Computed values

wurtzite AlN alloyed with Sr and Si at 8.33% and 8.33% of the cation sites, respectively, cell and ions relaxed to zero stress, one Al40Sr4Si4N48 SQS cell, single ferroelectric domain by r2SCAN (remark: not checked against measurements) → piezoelectric constant e33 1.21 C m⁻², piezoelectric constant e31 -0.42 C m⁻², piezoelectric constant e15 -0.38 C m⁻², e31,f piezoelectric coefficient of a substrate-clamped film -0.81 C m⁻²
magnesium- and tantalum-doped TiO2 anatase (1 Mg and 2 Ta in place of titanium in 8 formula units), lowest-energy arrangement identified, unstressed, Cm, a ≤ b in the ideal anatase setting by LDA (remark: not checked against measurements; includes local shifts around the defects) → avg. Ti polar shift ∥ a 0.000 angstrom, mean Ti polar displacement ⟨ub⟩ 0.012 angstrom, mean polar displacement Δ_Ti along c 0.028 angstrom, polarization estimated from nominal ionic charges 2.5 μC/cm²
solid Ga(C13H20N2O2)Cl (C13H20N2O2 has SMILES CC([O-])=CC(C)=NCCCN=C(C)C=C(C)[O-]), 2 formula units per primitive cell of the P-1 molecular crystal by rev-vdW-DF2 (remark: this method missed its lab check on differences between like compounds; this functional's sublimation energies depend on the pseudopotentials) → E_sub (no ZPE or thermal corrections) 154.5 kJ/mol, ΔH_sub(298 K) estimated as ΔE_static − 2RT 149.5 kJ/mol, crystal dissociation energy into unrelaxed monomers 167.7 kJ/mol, negative of the monomer deformation energy in the crystal (−E_def) -13.2 kJ/mol
Ir atom inserted into amorphous HfSiO4, q = +3, average of the lowest-energy sites of the cells by r2SCAN (remark: this method missed its lab check; a learned potential made the glass) → d_min(Ir–X), X = any neighbouring atom 1.95 angstrom
atomic carbon on the aluminum-terminated (110) facet of the CuAl2 θ phase (one adatom per cell), cut with its top layer 1.35 Å above the next (Al) layer, termination variant 1, 163 Å² surface cell by LAK + Boltzmann transport (remark: the same calculation in r2SCAN missed its lab check on pure metals) → surface diffuseness 1 − p (0 = fully specular) 0.651, thickness-normalized surface resistivity contribution, Δρ·t per surface, thick film, current-direction average 8.75 μΩ cm nm, dρ/d(1/t) per surface in the thick-film limit, J ∥ [001] 8.05 μΩ cm nm, dρ/d(1/t) per surface in the thick-film limit, J ∥ [1-10] 9.45 μΩ cm nm, σ_diff per defect 42.4 Å², increase in ρt over the clean surface, normalized to 1 defect per nm² 5.70 μΩ cm nm
a-InGaZnO4 obtained at a quenching rate of 3 K ps⁻¹, In atom (bonded to 5 O; 3.61 Å from the defect) at an O vacancy holding one H (charge -1; as H on metal; the missing O was bonded to 2 Ga and 2 Zn; nearest metals Zn at 1.3 Å, Zn at 1.6 Å, Ga at 2.3 Å, In at 2.8 Å and Ga at 3.2 Å) by r2SCAN (remark: not checked against measurements; a learned potential made the glass; it may ionize in a larger cell; metals trap two of the electrons, and in HSE06 such forms are almost never as stable as charge +1; without the cell's charged background, about 0.2 eV higher per unit of positive charge; with the core hole its sign may differ) → In 1s binding energy shift in the initial-state approximation, relative to the In mean in the pristine film 0.26 eV, In 1s binding energy shift in the initial-state approximation, relative to the same atom without the defect -0.02 eV
fcc Cu(110) substrate with a thin melt-and-quench Al2O3 coating, overlayer of 51 atoms/nm², configurational average (n = 2), 108 Å² surface supercell by r2SCAN (remark: not checked against measurements; a learned potential made the layer) → k∥-conserving fraction of electron reflection 0.46, fraction of electrons undergoing interband reflection 0.00
3-hexyne adsorbed on Mo(110), with half a layer of O in threefold hollows (2×1), intact molecule, surface coverage 0.89 nm^-2 by r2SCAN+rVV10 (remark: a bond of the surface opens) → Q_Bader(adsorbate), net -0.89 e, adsorbate-induced work-function shift, Δφ -0.61 eV